Computed values

monoclinic zirconium(IV) oxide in P21/c, chromium-on-zirconium substitution, charge +1, spin 1/2, about C1 symmetry, nucleus: Zr with 7 O at 2.06 to 2.31 Å, 3.33 Å from the atom with the most spin by PBEsol on HSE06 geometries (remark: hardly checked against measurements for such a metal; the isotropic part is numerically unsure by about 3 MHz; the isotropic part lacks core polarization) → isotropic component of the ⁹¹Zr hyperfine tensor -11.4 MHz